## CaTi2O4-type Al2MgO4, point defect Te_{Al}, 1 of 12 replaced
DSH results
calculated largest energy gap near the Fermi level: 3.707 eV
calculated energy of the lowest unoccupied state relative to the highest occupied state: 3.707 eV
M_tot per cell: 1 μB
maximum site-projected spin moment: 0.495 μB

## LiO2 (space group P21/c), neutral point defect V_{O} (3-fold site), simulation box of 24 atoms
GGA-PBEsol results
calculated largest energy gap near the Fermi level: 2.576 eV
calculated energy of the lowest unoccupied state relative to the highest occupied state: 0.394 eV

## H2PbAlO2F3 (space group P-1), neutral F vacancy (next to 1 Al), 36-atom cell
HSE results
calculated largest energy gap near the Fermi level: 4.094 eV
calculated energy of the lowest unoccupied state relative to the highest occupied state: 1.191 eV
M_tot per cell: 1 μB
maximum site-projected spin moment: 0.151 μB

## Hf2Zr2S5Se3 (space group P3m1), neutral Li interstitial, 36-atom cell
revM06 results
remark: doubtful
calculated largest energy gap near the Fermi level: 1.368 eV

## Cs3RbCd2Pb2 (space group Pm), Al substituting for Pb (8-fold site), 1 in 8
HSE results
calculated largest energy gap near the Fermi level: 0.567 eV
calculated energy of the lowest unoccupied state relative to the highest occupied state: 0.567 eV
M_tot per cell: 1 μB
maximum site-projected spin moment: 0.078 μB

## NaMgLaTeO6 (space group P21/m), Cs substituting for Na, 1 in 4
HSE results
calculated largest energy gap near the Fermi level: 4.259 eV
calculated energy of the lowest unoccupied state relative to the highest occupied state: 4.259 eV

## WCaO4 (space group I41/a), point defect Sn_{Ca}, 25% Sn substitution
r2SCANh results
calculated largest energy gap near the Fermi level: 3.745 eV
calculated energy of the lowest unoccupied state relative to the highest occupied state: 3.745 eV

## In3Al4As4Sb3 (space group P1), neutral Sb-on-In antisite (next to 4 Sb), 42-atom cell
HSE results
calculated largest energy gap near the Fermi level: 0.413 eV